[HSE06//r²SCAN+rVV10] amorphous HfO2 with 6.7 OH per nm² (remark: one small patch, and a learned potential made the glass; a thin slab's edges, which may be those of its other face): VBM vs. vacuum = -6.38 eV
[HSE06+D3(BJ)//r²SCAN+rVV10] monolayer h-BN (remark: a thin slab's edges, which may be those of its other face): valence band maximum relative to the vacuum level = -6.57 eV, conduction band minimum relative to the vacuum level = -0.90 eV